Formula & Space group & Case & Functional & Remark & Result \\
\hline
B-type dysprosium(III) oxide & - & (100) surface plane, top layer half a layer of O, then DyO, from the bulk band edges & r2SCAN meta-GGA & 4f levels left out & electron affinity 2.00 eV \\
cubic BaLu$_2$O$_4$ & Fd$\bar{3}$m, #227 & (100) surface plane, top layer half a layer of Ba, then 2 O, from the bulk band edges & r2SCAN meta-GGA & - & electron affinity 0.93 eV \\
tetragonal Ta$_2$FePtSn$_2$ & I$\bar{4}$2d, #122 & B replacing Sn & r²SCAN with HSE06 band edges & further charges may be stable & transition level above valence band (0/-1) 0.07 eV; transition level below conduction band (0/-1) 1.33 eV \\
triclinic K$_2$H$_7$P$_3$O$_9$ & P$\bar{1}$, #2 & (001) surface plane, top layer KO$_2$, then K & r2SCAN meta-GGA & - & outer atoms move out from slab middle (K) -0.07 Å \\